DFT results

1. amorphous As$_{10}$Ge$_{24}$Sb$_{8}$Te$_{58}$: r2SCAN with HSE06's shift (remark: a learned potential made the glass; this method failed a lab check: Tauc gap, between like materials) calculated optical band gap (Tauc) 0.520 eV
2. amorphous Ta63Hf24Si13 oxide: r2SCAN with HSE06's shift (remark: a learned potential made the glass) calculated optical band gap (Tauc) 4.95 eV, refractive index at 633 nm 1.965
3. amorphous Si$_{0.63}$Al$_{0.37}$O$_{x}$N$_{y}$ (N/(N+O) = 0.48): r2SCAN with HSE06's shift (remark: a learned potential made the glass) calculated optical band gap (Tauc) 5.19 eV, refractive index at 633 nm 1.816
4. amorphous As$_{28}$Ge$_{21}$Se$_{22}$Te$_{29}$: r2SCAN with HSE06's shift (remark: a learned potential made the glass; this method failed a lab check: Tauc gap, between like materials) calculated optical band gap (Tauc) 0.937 eV
5. amorphous Al57B43 oxide: r2SCAN with HSE06's shift (remark: a learned potential made the glass) calculated optical band gap (Tauc) 6.61 eV, refractive index at 633 nm 1.597
6. amorphous Ti$_{0.71}$Si$_{0.29}$O$_{2}$: r2SCAN with HSE06's shift (remark: a learned potential made the glass) calculated optical band gap (Tauc) 4.33 eV, refractive index at 633 nm 2.081
7. amorphous Hf$_{0.89}$Si$_{0.11}$O$_{2}$: r2SCAN with HSE06's shift (remark: a learned potential made the glass) calculated optical band gap (Tauc) 5.51 eV, refractive index at 633 nm 2.034
8. amorphous Ge$_{25}$Sb$_{7}$Se$_{68}$: r2SCAN with HSE06's shift (remark: a learned potential made the glass; this method failed a lab check: Tauc gap, between like materials) calculated optical band gap (Tauc) 1.66 eV
9. amorphous Hf$_{0.44}$Al$_{0.28}$Ti$_{0.28}$O$_{1.86}$: r2SCAN with HSE06's shift (remark: a learned potential made the glass) calculated optical band gap (Tauc) 4.30 eV, refractive index at 633 nm 2.100
10. amorphous Hf62Mg23Zr15 oxide: r2SCAN with HSE06's shift (remark: a learned potential made the glass) calculated optical band gap (Tauc) 5.45 eV, refractive index at 633 nm 2.045
11. amorphous Si$_{0.59}$Y$_{0.24}$Al$_{0.17}$O$_{1.795}$: r2SCAN with HSE06's shift (remark: a learned potential made the glass) calculated optical band gap (Tauc) 6.51 eV, refractive index at 633 nm 1.635
12. amorphous Sb$_{19}$Se$_{41}$Si$_{12}$Te$_{28}$: r2SCAN with HSE06's shift (remark: a learned potential made the glass; this method failed a lab check: Tauc gap, between like materials) calculated optical band gap (Tauc) 1.16 eV
13. amorphous In$_{0.89}$W$_{0.11}$O$_{1.665}$: r2SCAN with HSE06's shift (remark: a learned potential made the glass) calculated optical band gap (Tauc) 2.64 eV, refractive index at 633 nm 2.121
14. amorphous Zr$_{0.82}$Sr$_{0.18}$O$_{1.82}$: r2SCAN with HSE06's shift (remark: a learned potential made the glass) calculated optical band gap (Tauc) 5.16 eV, refractive index at 633 nm 2.105
15. amorphous Sb22Si8Te63S7: r2SCAN with HSE06's shift (remark: a learned potential made the glass; this method failed a lab check: Tauc gap, between like materials) calculated optical band gap (Tauc) 0.856 eV
16. amorphous Si56B32Ti12 oxide: r2SCAN with HSE06's shift (remark: a learned potential made the glass) calculated optical band gap (Tauc) 5.38 eV, refractive index at 633 nm 1.528
17. amorphous Ge$_{32}$Sb$_{20}$Te$_{48}$: r2SCAN with HSE06's shift (remark: a learned potential made the glass; this method failed a lab check: Tauc gap, between like materials) calculated optical band gap (Tauc) 0.454 eV
18. amorphous Sn$_{0.72}$W$_{0.18}$Si$_{0.1}$O$_{2.18}$: r2SCAN with HSE06's shift (remark: a learned potential made the glass) calculated optical band gap (Tauc) 3.40 eV, refractive index at 633 nm 1.972
19. amorphous Ti$_{0.69}$Zr$_{0.31}$O$_{2}$: r2SCAN with HSE06's shift (remark: a learned potential made the glass) calculated optical band gap (Tauc) 4.11 eV, refractive index at 633 nm 2.342
20. amorphous Ge$_{0.63}$Zr$_{0.3}$Bi$_{0.07}$O$_{1.965}$: r2SCAN with HSE06's shift (remark: a learned potential made the glass) calculated optical band gap (Tauc) 4.80 eV, refractive index at 633 nm 1.891
21. amorphous Bi$_{0.61}$Al$_{0.32}$Ge$_{0.07}$O$_{1.535}$: r2SCAN with HSE06's shift (remark: a learned potential made the glass) calculated optical band gap (Tauc) 3.48 eV, refractive index at 633 nm 2.157
22. amorphous Ta$_{0.5}$Ti$_{0.29}$Al$_{0.21}$O$_{2.145}$: r2SCAN with HSE06's shift (remark: a learned potential made the glass) calculated optical band gap (Tauc) 4.39 eV, refractive index at 633 nm 2.091
23. amorphous Hf$_{0.59}$Al$_{0.41}$O$_{1.795}$: r2SCAN with HSE06's shift (remark: a learned potential made the glass) calculated optical band gap (Tauc) 5.63 eV, refractive index at 633 nm 1.979
24. amorphous Al$_{0.56}$La$_{0.3}$Hf$_{0.14}$O$_{x}$N$_{y}$ (N/(N+O) = 0.13): r2SCAN with HSE06's shift (remark: a learned potential made the glass) calculated optical band gap (Tauc) 4.77 eV, refractive index at 633 nm 1.933